crystal; symmetry; functional; shear sound speed (polycrystalline) [km s⁻¹]; θD from elastic constants [K]
MnCo3Ni4Al8; I4/mmm; MACE-MPA-0 (machine-learned potential); 3.781; 548.8
SnSi3; Cm, monoclinic; PBEsol; 3.255; 367.6
NiPtAl; Pnma, orthorhombic; EAM (force field); 2.061; 289.3
Cu21Si2Ge; Immm, orthorhombic; PET-MAD-S 1.6 (machine-learned potential); 2.501; 367.8
Fe6Co2N; I4/mmm, tetragonal; PBEsol; 3.354; 510.2
Mg4LaCePtCu; Amm2, orthorhombic; PET-OMat-S (machine-learned potential); 2.173; 253.6
Ti3NbAl6Pt6; Pmm2, orthorhombic; PET-OMAD-S (machine-learned potential); 2.657; 356.9
RuCo2Ni2RhAl6; Pmm2, orthorhombic; MACE-MPA-0 (machine-learned potential); 3.805; 544.6
BaSrCuSi2O7; P2_1, monoclinic; r2SCAN; 3.201; 436.0
Cs2ZnSnTe3Se; Cm, monoclinic; PET-OMat-S (machine-learned potential); 1.183; 115.8
BeZnTeS; Cm, monoclinic; PET-MAD-S 1.6 (machine-learned potential); 2.853; 342.1
MnCo2Fe3; P-3m1, trigonal; MEAM (force field); 3.019; 444.0
Mg2InY3Zn3; Amm2, orthorhombic; PET-OMAD-S (machine-learned potential); 2.472; 293.6
Ba3Sr3Ir3AlGa2; Cm, monoclinic; PET-OMat-S (machine-learned potential); 1.096; 112.0
Y4NiPd2PtAs4; Pm, monoclinic; MACE-MPA-0 (machine-learned potential); 2.289; 281.7
Cs3KAg2SbAs; Pm, monoclinic; MACE-MPA-0 (machine-learned potential); 1.111; 109.5